Simulation summary

ZnHg2Te3 (Cc), S interstitial
functional: r2SCAN+rVV10
binding energy of one added S atom: -0.95 eV
volume that one added S atom takes up: 22.1 Å³
change of the cell's net moment with one S atom added: 0.00 μB

Mn5Si3-type Y5Si3, S interstitial
functional: r2SCAN meta-GGA
binding energy of one added S atom: 4.30 eV
volume that one added S atom takes up: 9.9 Å³
change of the cell's net moment with one S atom added: 0.00 μB

CoMn3Si4 (R3), S interstitial
functional: r2SCAN meta-GGA
remark: with one Si atom pushed out of its site, with the framework broken
binding energy of one added S atom: -2.91 eV

AlZr2C MAX phase, S interstitial
functional: r2SCAN meta-GGA
remark: with one Al atom pushed out of its site, with the framework broken
binding energy of one added S atom: 3.01 eV

Fe4MnSi3 (Amm2), S interstitial
functional: r2SCAN meta-GGA
binding energy of one added S atom: -0.85 eV
volume that one added S atom takes up: 4.1 Å³
change of the cell's net moment with one S atom added: -5.83 μB

Cd4HgTe5 (R3m), S interstitial
functional: r2SCAN+rVV10
binding energy of one added S atom: -0.92 eV
volume that one added S atom takes up: 13.7 Å³
change of the cell's net moment with one S atom added: 0.00 μB

Y4C7 (P21/c), S interstitial
functional: r2SCAN meta-GGA
binding energy of one added S atom: -0.88 eV
volume that one added S atom takes up: 21.3 Å³
change of the cell's net moment with one S atom added: 0.00 μB

NbCaB4 (P6/mmm), S interstitial
functional: r2SCAN meta-GGA
binding energy of one added S atom: -4.80 eV
volume that one added S atom takes up: 19.1 Å³
change of the cell's net moment with one S atom added: 0.00 μB

Ni5B2 (C2/c), S interstitial
functional: r2SCAN meta-GGA
remark: with the framework broken
binding energy of one added S atom: -0.81 eV

B20 NiSi, S interstitial
functional: r2SCAN meta-GGA
remark: for that concentration alone, with the framework broken
binding energy of one added S atom: -0.83 eV

Cu4Si (I4/m), S interstitial
functional: r2SCAN meta-GGA
remark: with the framework broken
binding energy of one added S atom: -2.41 eV